DFT results

1. CoAu₂In₂ (P3m1), copper incorporated on the gold sublattice (Cu_Au) (11-fold site), substitution level 1/12: PET-OMat-S (machine-learned potential) substitution energy 0.33 eV
2. Pt₃Ag₅ (R3̄m), neutral vacancy on the platinum sublattice (V_Pt), in the platinum-rich limit, using a cell of 32 atoms: DFT-HSE06 (remark: doubtful: it includes the strain energy of another functional's geometry) formation energy 1.60 eV
3. ScAgP₂Se₆, tellurium incorporated on the selenium sublattice (Te_Se) in a sheet, substitution level 1/18: DFT-r2SCAN lattice constant a 6.545 Å, height between the outermost atoms 3.776 Å, mean distance from the doped site to its nearest neighbour 2.433 Å, change in area per atom 0.962 %
4. In₃Ga₂P₂Sb₃ (112̄0) (R3m), 6.5 Å thick film: r2SCAN+D4 calculated band gap 0.55 eV
5. AlB3P4 (R3m), neutral B vacancy (site 2 of 3), 32-atom cell: DFT-r2SCAN calculated gap between filled and empty levels 0.000 eV
6. Au₂GeBi₂ (100) (P1̄), 7.9 Å thick film: DFT-HSE06 calculated band gap 0.00 eV
7. tetragonal SrCuO₂, barium incorporated on the strontium sublattice (Ba_Sr), substitution level 1/8: AM05 density of states within about 0.4 eV of the Fermi level 0.286 states/eV per atom
8. SrPd₂Zn (C2/m), neutral palladium-on-strontium antisite (Pd_Sr) (20-fold site), relative to the pure elements, supercell of 36 atoms: PET-OMAD-S (machine-learned potential) formation energy 1.81 eV
9. V2IrC (R3m): SevenNet-0 (machine-learned potential) elastic constant C44 58.41 GPa, Poisson's ratio (Hill average) 0.391, longitudinal speed of sound in a polycrystal 6.063 km/s, transverse speed of sound in a polycrystal 2.567 km/s, elastic Debye temperature 378.4 K
10. InGa₂BAs₄ (010) (Cm), 5.9 Å thick film: DFT-HSE06 calculated smallest direct gap 0.784 eV
11. RuPt₂Al₄ (0001) (R3̄m), 13.7 Å thick film: HSE12s+SOC work function 4.79 eV
12. Bi2O2Te (I4/mmm), Se substituting for Te, 1 in 5: MACE-MPA-0 (machine-learned potential) substitution energy -0.21 eV
13. MgPb4S4Se (C2/m), (010) surface, 8.2 Å film: DFT-PBEsol surface energy 0.37 J/m²
14. Ag₄Cu₈O₁₅F (P1): DFT-HSE06 density of states within about 0.4 eV of the Fermi level 0.260 states/eV per atom
15. Mg2Cd2S3Se (Cm): DFT (LDA) calculated smallest direct gap 1.466 eV
16. Cu₃AgMo₂Te₈ (F222): r2SCAN+rVV10 energy of mixing from Cu2MoTe4 and Ag2MoTe4 in the P-42m structure 1.010 meV/atom
17. La₂MnZnN (P4/mmm), neutral vacancy on the zinc sublattice (V_Zn), 30 atoms per supercell: SOGGA11 density of states within about 0.4 eV of the Fermi level 0.804 states/eV per atom, net spin moment of the cell 0.000 μB, largest spin moment on one atom 2.638 μB
18. CsCl-type LaAg (110), 15.9 Å thick film: DFT-r2SCAN density of states within about 0.2 eV of the Fermi level 0.988 states/eV per atom
19. LaRh₂CoB (P4/mmm), neutral vacancy on the rhodium sublattice (V_Rh), 30 atoms per supercell: DFT-r2SCAN density of states within about 0.4 eV of the Fermi level 0.424 states/eV per atom, spin polarisation near the Fermi level -48.80 %, net spin moment of the cell 4.855 μB, largest spin moment on one atom 1.195 μB
20. Cs₂AgAuCl₄F₂ (Fmmm): AM05 (remark: doubtful: it includes the strain energy of another functional's geometry) formation energy -1.28 eV per atom
21. ilmenite-type calcium metastannate, gold incorporated on the tin sublattice (Au_Sn), 25% Au-doped: DFT-HSE06 lattice constant a 5.483 Å, lattice constant c 15.33 Å, mean distance from the doped site to its 6 nearest neighbours 2.111 Å, change in volume per atom 0.361 %
22. HfZr₂TiS₈ (P2), two-dimensional (2D) nanosheet, 1L nanosheet: DFT (LDA) ionization potential 6.44 eV
23. MgCd₄Se₂Te₃ (112̄0) (R3m), 6.7 Å thick film: HSE03 ionization potential 5.88 eV
24. CdZn₂Se₃ (Cc), iodine incorporated on the selenium sublattice (I_Se) (site 3 of 3), substitution level 1/18: DFT (LDA) (remark: doubtful: it includes the strain energy of another functional's geometry) substitution energy 1.27 eV